formula; system; theory; remark; result
dimerized Si(100)-(2×1) with one terminal Si-F bond per dimer atom; "etch step (*Ge)(*Si)SiF2 + HF(g) → (*Ge)SiF3 + *SiH (HF breaking the Si-Si back bond; once the site has reacted with 1 F2; Ge in place of one of the site's Si neighbours), 1.18 nm² surface cell"; HSE06-D3(BJ)//r2SCAN+rVV10; r2SCAN+rVV10 missed its lab check on barriers; "activation barrier (from the adsorbed state) 1.53 eV; transition-state energy (relative to the separated reactants) 1.27 eV; reverse barrier 2.33 eV; overall barrier (largest rise from any state to a later one) 1.53 eV"
OH-terminated amorphous SiO₂ (4.1 OH/nm²); "reaction O-H* + O-Hf(OMe)3* → (O)2Hf(OMe)2* + MeOH (later ligand exchange; following O-H* + Hf(OMe)4 → O-Hf(OMe)3* + MeOH; the grafted Hf is bonded to one O and two OH of the surface), 1.45 nm² surface cell"; r2SCAN+rVV10; "this method missed its lab check on barriers; one patch of a glass that a learned potential made"; "activation barrier 0.19 eV; reverse barrier (from the adsorbed products) 0.35 eV; overall barrier (largest rise from any state to a later one, desorption included) 0.74 eV"
otherwise H-terminated Ge(001)-(2×1) with a top layer of Si; reaction Cl* + H* → HCl(g) (recombinative desorption) with one atom from each of two neighbouring top atoms that aren't dimerised (SiH-Cl and SiH-H), 2.56 nm² surface cell; RPBE//r2SCAN+rVV10; "r2SCAN+rVV10 missed its lab check on barriers; a lower path may exist"; "activation barrier 2.02 eV; reverse barrier (from the adsorbed products) 1.39 eV"
hydroxylated monoclinic HfO2(-111), with 2.3 terminal OH and 2.3 bridging OH per nm²; "reaction O-H* + O-ZnEt* → (O)2Zn* + C2H6 (later ligand exchange; following O-H* + ZnEt2 → O-ZnEt* + C2H6; the grafted Zn is bonded to one O and one OH of the surface), 1.31 nm² cell"; RPBE//r2SCAN+rVV10; r2SCAN+rVV10 missed its lab check on barriers; "activation barrier 1.84 eV; reverse barrier (from the adsorbed products) 1.19 eV"